formula & space group & system & functional & remark & result \\
\hline
NbVW2 & Cmmm & - & BEEF-vdW & - & V/N 15.9 Å³ per atom \\
CdB & R-3m & on the lattice of MgB & PBEsol & - & basal-plane ρλ 8.416 10⁻¹⁶ Ω m²; ρ0λ along c 11.11 10⁻¹⁶ Ω m² \\
tetragonal AuPd3 & I4/mmm, no. 139 & using the AuCu3 cell parameters & r²SCAN & - & phonon-limited basal-plane resistivity at 300 K 4.942 uOhm cm; phonon-limited electrical resistivity ρc at 300 K 7.010 uOhm cm; λe-ph 0.196; electron mean free path at 300 K 20.31 nm \\
tetragonal Al3Ga2Ta & P-4m2, no. 115 & - & r²SCAN & - & V/N 16.8 Å³ per atom \\
Ta2TiVN4 & P4mm & - & MACE-MPA-0 (machine-learned potential) & - & V/N 10.1 Å³ per atom \\
Co3NiSi8 & Pm-3m & +4.5% biaxial strain in the (110) plane, other dimensions held & PET-OMAD-S (machine-learned potential) & - & energy relative to the unstrained structure 56.05 meV/atom; average in-plane stress (tensile positive) 14.08 GPa \\
Ba2ZrSnN4 & I-4 & - & LDA & doubtful: it includes the strain energy of another functional's geometry & formation energy from the elements -1.01 eV atom⁻¹ \\
VCuZn6 & P4/mmm & - & HISS & - & calculated energy gap 0.00 eV \\